{"formula": "Ni2Fe3", "case": "(001) thin film, ~13 Å thick ({100} of the parent tetragonal lattice), outermost Ni replaced by Pd", "xc": "DFT-LDA", "N(E) within ~0.2 eV of E_F [states/eV per atom]": 1.050, "spin polarisation near the Fermi level [%]": -27.61, "largest single-site spin moment (m_max) [Bohr magnetons]": 2.657}